1. Co2PtCu12Al (C2/m): r²SCAN density of states within about 0.4 eV of the Fermi energy 0.350 states/eV per atom, spin polarisation in the vicinity of the Fermi level -16.08 %, highest spin magnetic moment among all atomic sites 1.919 Bohr magnetons